{"formula": "ionizing electron collision that splits a free PtI molecule to give I + Pt⁺ + 2e", "xc": "CCSD(T)//ωB97X-D3(BJ)", "remark": "not checked against measurements; includes a large, rough spin-orbit shift", "thermodynamic energy threshold E_thr at 0 K [eV]": 11.35}
{"formula": "the gas-phase dissociative ionization e⁻ + HfF4(OMe2) → HfF4 + Me2O⁺ + 2 e⁻", "xc": "r2SCAN-D4//ωB97X-D3(BJ)", "remark": "not checked against measurements", "thermodynamic energy threshold E_thr at 0 K [eV]": 10.35}
{"formula": "electron-attachment-induced cleavage of vapor-phase GeHBr into neutral GeBr and the atomic hydrogen anion", "xc": "ωB97M-V//ωB97X-D3(BJ)", "remark": "not checked against measurements", "thermodynamic energy threshold E_thr at 0 K [eV]": 1.99}
{"formula": "gas-phase dissociative electron attachment e⁻ + AlMe(CF3) → Al(CF3)⁻ + CH3", "xc": "PBE0-D3(BJ)//ωB97X-D3(BJ)", "remark": "not checked against measurements", "thermodynamic energy threshold E_thr at 0 K [eV]": 1.18}
{"formula": "gas-phase ion-pair formation e⁻ + AlH(OEt) → Al(OEt)⁺ + H⁻ + e⁻", "xc": "r2SCAN-D4//ωB97X-D3(BJ)", "remark": "not checked against measurements", "thermodynamic energy threshold E_thr at 0 K [eV]": 9.38}
{"formula": "electron-attachment-induced cleavage of vapor-phase PdOBr into neutral PdBr and the atomic oxygen anion", "xc": "r2SCAN-D4//ωB97X-D3(BJ)", "remark": "not checked against measurements", "thermodynamic energy threshold E_thr at 0 K [eV]": 1.72}
{"formula": "gas-phase ion-pair formation e⁻ + TiEtCl3 → TiCl3⁻ + C2H5⁺ + e⁻", "xc": "r2SCAN-D4//ωB97X-D3(BJ)", "remark": "not checked against measurements", "thermodynamic energy threshold E_thr at 0 K [eV]": 8.61}
{"formula": "the gas-phase dissociative electron attachment e⁻ + Fe(CO)4(OH2) → Fe(CO)3(OH2)⁻ (as loosely held pieces) + CO", "xc": "r2SCAN-D4//ωB97X-D3(BJ)", "remark": "not checked against measurements; the double hybrid and the other functionals disagree; a ground state's spin is unsure", "thermodynamic energy threshold E_thr at 0 K [eV]": -0.09}